Simulation summary

Formula  Symmetry  Case  Functional  Remark  Formation energy [eV]
Cd2ORb2Se2  C2/m  V_Cd (q = 0), 28-atom host supercell, chemical potentials taken from the elemental phases  r2SCAN+rVV10  doubtful: it includes the strain energy of another functional's geometry  3.91
Ni7Sn8  P2/m  Ni_Sn (q = 0) (next to 7 Ni), 30-atom supercell, Ni-rich conditions  LDA  doubtful: it includes the strain energy of another functional's geometry  1.54
BiMg2O6Y  R3  V_O (q = 0) (site 2 of 2), 40-atom host supercell, chemical potentials taken from the elemental phases  r2SCAN  -  3.35
AgLaZn2  Fm-3m  V_Zn (q = 0), 32-atom host supercell, chemical potentials taken from the elemental phases  vdW-DF3-opt2  doubtful: it includes the strain energy of another functional's geometry  0.68
GeSi2Sn  Imm2  V_Ge (q = 0), 32-atom host supercell, chemical potentials taken from the elemental phases  PBEsol  -  2.91
CsKSb3  Fmmm  V_Sb (q = 0) (8-fold site), 30-atom host supercell, chemical potentials taken from the elemental phases  HSE06  doubtful: it includes the strain energy of another functional's geometry  1.35
Ga3Ge2RuSc3  P31m  Sc_i (q = 0), 54-atom host supercell, chemical potentials taken from the elemental phases  PBEsol  -  2.58
CuScY  I4mm  Y_Sc (q = 0), 27-atom host supercell, chemical potentials taken from the elemental phases  PBEsol  -  0.09
BrMo3S3  R-3  V_Br (q = 0), 28-atom host supercell, chemical potentials taken from the elemental phases  PBEsol  -  3.41
Hf5ScSi4  P4/m  V_Si (q = 0), 40-atom host supercell, chemical potentials taken from the elemental phases  mBEEF  doubtful: it includes the strain energy of another functional's geometry  3.29
CuKS  P6_3/mmc  V_Cu (q = 0), 24-atom host supercell, chemical potentials taken from the elemental phases  r2SCAN  -  0.09
NiRh2Si2Y  Imma  Rh_Si (q = 0), 36-atom host supercell, chemical potentials taken from the elemental phases  SOGGA  doubtful: it includes the strain energy of another functional's geometry  2.11
HgZn5S3Se3  Pmm2  neutral Se vacancy (site 1 of 3), 24-atom cell, from the pure elements  r2SCAN  -  1.82
AuGa7La2  P-4m2  La_i (q = 0), 30-atom host supercell, chemical potentials taken from the elemental phases  r2SCAN+D4  doubtful: it includes the strain energy of another functional's geometry  3.42
Sc3AsTe2  C2/c  neutral Te-on-Sc antisite (site 2 of 2), 36-atom cell, from the pure elements  PBEsol  -  3.11
Cd7HgS7Se  R3m  S_i (q = 0), 48-atom host supercell, chemical potentials taken from the elemental phases  vdW-DF3-opt1  doubtful: it includes the strain energy of another functional's geometry  1.05